hexagonal MoZrN<sub>2</sub> (P-6m2), under biaxial strain of +0.5% in the (0001) plane by DFT (PBEsol) → density of states within about 0.2 eV of the Fermi energy 0.425 states/eV per atom, average Fermi velocity 4.621 10⁵ m/s, strain energy per atom 1.071 meV atom⁻¹, average in-plane stress (tensile positive) 2.665 GPa
hexagonal AlTi (P-6m2), under biaxial strain of +2% in the (0001) plane by DFT (PBEsol) → density of states within about 0.2 eV of the Fermi energy 1.337 states/eV per atom, average Fermi velocity 2.843 10⁵ m/s, strain energy per atom 7.806 meV atom⁻¹, average in-plane stress (tensile positive) 3.659 GPa
tetragonal CuRuTi<sub>2</sub> (P4mm) by DFT (PBEsol) → ΔH<sub>f</sub> -0.2 eV atom⁻¹
GaNaSe<sub>2</sub>, freestanding sheet, in the InGaSe<sub>2</sub> lattice by DFT (PBEsol) → average distance from each atom to its closest neighbor 2.669 angstrom, distance between the outermost atomic planes 5.955 angstrom, average of the 4 shortest interatomic distances from the Na site 2.887 angstrom
rhombohedral ordered Ta<sub>0.5</sub>Nb<sub>0.5</sub>Si (R-3m), at 10 gigapascals by DFT (PBEsol) → relative volume change -5.265 %
rhombohedral ordered Si<sub>0.5</sub>Sn<sub>0.5</sub> (R3m) by DFT (r2SCAN) → density of states within about 0.2 eV of the Fermi energy 0.089 states/eV per atom
zinc-blende BiGa by DFT (PBE) → average volume per atom 34 Å^3/atom
tetragonal VCuOTe (P4/nmm) by DFT (PBE) → average volume per atom 16 Å^3/atom
CsCu4Se3 (P4/mmm) by DFT (PBE) → average volume per atom 22 Å^3/atom
Ruddlesden-Popper ZrBa<sub>2</sub>O<sub>4</sub> (I4/mmm) by DFT (PBE) → static dielectric constant ε<sub>0</sub> 40
trigonal Ni<sub>5</sub>CoO<sub>6</sub> (P-3m1), under biaxial strain of -1.2% in the (0001) plane by rigid-ion Morse (force field) → strain energy per atom 3.254 meV atom⁻¹, average in-plane stress (tensile positive) -4.789 GPa
trigonal Te (P3221) by DFT (PBEsol) → bulk modulus K 37 GPa [experiment: bulk modulus 23 GPa (298 K)]
orthorhombic Sn<sub>2</sub>CdO<sub>5</sub> (Cmcm), under biaxial strain of -4.5% in the (001) plane by DFT (PBE) → lattice constant a 3.800 angstrom, b 10.37 angstrom, unit-cell parameter c 11.34 angstrom, ρ<sub>calc</sub> 6.389 g/cc, average distance from each atom to its closest neighbor 2.028 angstrom, shortest bond length from Cd to its first coordination sphere 2.137 angstrom
Ti4Co7Al6 (Im-3m) by DFT (PBE) (remark: doubtful) → spin polarization P close to the Fermi level -24.81 %
InCr3Ga2O9 (Cmcm) by DFT (r2SCAN) → max. atomic spin moment m<sub>s</sub> 2.890 μ_B
tetragonal Al<sub>2</sub>RuLa<sub>3</sub>O<sub>9</sub> (P4/mmm) by DFT (PBEsol) → average volume per atom 11 Å^3/atom
rhombohedral GaInO<sub>3</sub> (R-3), under biaxial strain of +1.6% in the (0001) plane by GW (G0W0 from PBE) → computed minimum direct band gap 2.995 eV [experiment: unstrained GaInO3 (β-Ga2O3 type, C2/m): band gap 3.3 eV (approximate)]
monoclinic ordered AlP<sub>0.375</sub>As<sub>0.625</sub> (Pm), uniaxial strain ε = -3.6% along [001] by DFT (PBEsol) → longest Al–X distance (X = first-shell neighbor) 2.450 angstrom, strain averaged over the two transverse directions 0.851 %
rhombohedral GaAsP<sub>2</sub>Se<sub>6</sub> (R3) by DFT-LDA → average volume per atom 23 Å^3/atom
trigonal TiSiC<sub>2</sub> (P3m1), (0001)-plane biaxial strain: +2%, cell clamped out of plane by PET-OMat-S (machine-learned potential) → strain energy per atom 12.31 meV atom⁻¹, average in-plane stress (tensile positive) 7.900 GPa
trigonal ZrSSe (P3m1) by PBE+D3(BJ) → modulus of rigidity (Hill average) 26.83 GPa, Hill-averaged Young's modulus 65.13 GPa, elastic stiffness c11 123.3 GPa, elastic stiffness c12 25.22 GPa, elastic stiffness c13 9.44 GPa
tetragonal ordered In<sub>0.75</sub>Ga<sub>0.25</sub>Te (I422) by DFT-LDA → min. optical phonon freq. at Γ (imag. as negative) -44.75 cm^-1
orthorhombic Al<sub>2</sub>BiLaO<sub>6</sub> (Imm2) by DFT (PBEsol) → computed minimum direct band gap 3.237 eV
CsAuBr2Cl (Cm), at 2 GPa by DFT (PBEsol) → average volume per atom 29 Å^3/atom